First-principles data

r2SCAN predicts that the Mg–vacancy pair (Vac_C–Mg_C) in C [Fd-3m, no. 227] (spin magnetic moments of 2 and 1 μB in charge states -2 and -3, respectively) (remark: an unsure charge correction; such energies were too low in their lab check) has a vertical optical emission energy, conduction band to defect, charge -2 before capture of 0.55 eV, a vertical optical ionization energy, electron to the conduction band, initial charge state -3 of 0.59 eV, a vertical PL energy, valence band hole captured by the defect at q = -3 of 3.76 eV and a vertical photoionization energy for hole emission from charge state -2 of 3.81 eV.
DD-r2SCAN gives Al-site Re in wurtzite AlN [P6_3mc, no. 186] (spin magnetic moments of 1 and 0 μB in charge states +1 and 0, respectively) (remark: such values missed their lab check) a vertical optical emission energy, conduction band to defect, charge +1 before capture of 2.16 eV, a vertical optical ionization energy, electron to the conduction band, initial charge state 0 of 3.66 eV, a vertical PL energy, valence band hole captured by the defect at q = 0 of 2.99 eV and a vertical photoionization energy for hole emission from charge state +1 of 4.49 eV.
DD-r2SCAN predicts that a vacancy–Ga defect pair (Vac_In–Ga_In) in bixbyite In2O3 [Ia-3, no. 206] (at In sites with 6 O neighbors (average 2.19 Å) and 6 O neighbors (average 2.19 Å), spin moment 1 μB in the 0 charge state and 0 μB in the -1 charge state) (remark: the host also self-traps holes; such values missed their lab check) has a vertical PL energy, valence band hole captured by the defect at q = -1 of 1.19 eV.
DD-r2SCAN gives Ti-site Bi in anatase (TiO2) (spin magnetic moments of 0 and 1 μB in charge states +1 and 0, respectively) (remark: one charge is never the lowest (negative U); the host also self-traps holes; such values missed their lab check) a vertical PL energy, valence band hole captured by the defect at q = 0 of 2.05 eV.